Simulation summary

We ran r2SCAN+rVV10 on Ag2HgI3Br [Cm] and found that its V_zz(Hg) is 12.6 ×10²¹ V/m², its Hg quadrupolar asymmetry parameter η_Q is 0.40, its magnitude of C_Q(Hg) is 118 MHz and its highest Hg NQR frequency is 60.7 MHz.